Computed values

We ran DFT-r2SCAN on O migration by the interstitial mechanism in TaN in P-62m (on the way O takes a site of N and pushes that atom out, at the highest saddle for diffusion in three dimensions, O next to 4 Ta and 2 N, host N displaced off the lattice sites) and found that its shortest O-Ta interatomic distance is 1.97 Å, its shortest O-N interatomic distance is 2.26 Å, its distance from O to the nearest ideal N lattice site (vacant) is 1.17 Å and its jump length λ of the oxygen atom is 2.30 Å.